[TASK] SSe5Sn2Ta in P3m1, -2.25% biaxial (0001) strain at constant perpendicular cell length: near-Fermi-level density of states (DOS, window half-width ≈ 0.2 eV) = 0.223 states/eV per atom
[DFT-HSE06] Ca4Cu3Zn in Pmm2: near-Fermi-level density of states (DOS, window half-width ≈ 0.2 eV) = 0.470 states/eV per atom
[optB88-vdW] IrNa4S4 in C2/m (remark: not the ground state): near-Fermi-level density of states (DOS, window half-width ≈ 0.2 eV) = 0.571 states/eV per atom, spin polarisation of the electronic states near the Fermi level = -34.24 %, maximum atom-resolved spin moment = 1.213 μB
[MS-PBEl] AgBiCu in I4/mmm: near-Fermi-level density of states (DOS, window half-width ≈ 0.2 eV) = 0.420 states/eV per atom
[DFT (LDA)] Mn2FePtNi2 in P3m1: near-Fermi-level density of states (DOS, window half-width ≈ 0.2 eV) = 1.213 states/eV per atom, spin polarisation of the electronic states near the Fermi level = -16.61 %, maximum atom-resolved spin moment = 3.239 μB
[DFT-HSE06] In3Ga2As5 in P4/mmm, on the lattice of In3Ga2Sb5 (remark: doubtful): near-Fermi-level density of states (DOS, window half-width ≈ 0.2 eV) = 0.287 states/eV per atom
[rVV10] AlCuNi in Imma: near-Fermi-level density of states (DOS, window half-width ≈ 0.2 eV) = 0.520 states/eV per atom
[HSEsol] V5InC2 in Immm: near-Fermi-level density of states (DOS, window half-width ≈ 0.2 eV) = 0.345 states/eV per atom
[SCAN] Mo4Nb3W2 in P-3m1 (remark: doubtful): near-Fermi-level density of states (DOS, window half-width ≈ 0.2 eV) = 0.507 states/eV per atom
[HISS] Al2Co3Cu2Pt in Pmmm, at the lattice parameters of Ir2Co3PtAl2: near-Fermi-level density of states (DOS, window half-width ≈ 0.2 eV) = 0.318 states/eV per atom, spin polarisation of the electronic states near the Fermi level = -19.96 %, maximum atom-resolved spin moment = 1.958 μB
[DFT-HSE06] Co2WZn in P4/mmm, ε_biax = -0.8% in the (001) plane: near-Fermi-level density of states (DOS, window half-width ≈ 0.2 eV) = 0.440 states/eV per atom, average electron speed at the Fermi level = 6.483 10⁵ m/s
[DFT-r2SCAN] copper cadmium tin selenide in Pmm2: near-Fermi-level density of states (DOS, window half-width ≈ 0.2 eV) = 0.061 states/eV per atom